Calculated properties

Crystal; Space group; Theory; Wavelength (dip in reflectance) [nm]; Reflectance (dip in reflectance) [%]
tetragonal Sc2TaRu3; P4/mmm; r²SCAN; 400; 45